Computed values

Σ3(112) grain boundary in Cu with O in hole 1 and O in hole 2 and O for its tight atom by r2SCAN (VASP, on a learned potential's structure, cutoff ev: 450, mesh ang: 32) → segregation energy per defect -1.10 eV
a Σ3 twist (110) grain boundary in Mo with S for its roomy atom by PET-MAD (a learned potential, grain ang: 18, relaxed ang: 12) → segregation energy per defect -0.95 eV, boundary energy -0.0800 J/m², excess volume 0.593 Å